{"formula": "Ni_5 on hydroxylated m-HfO2(-111) (2.3 terminal and 2.3 bridging OH groups per nm²)", "case": "lowest-energy isomer identified, without surface reaction", "xc": "r²SCAN+rVV10", "remark": "this method missed its lab check; rests on an intact structure that is metastable against reacting with the surface", "reaction energy for dissociation into adsorbed fragments of 3 and 2 atoms [eV]": 1.28}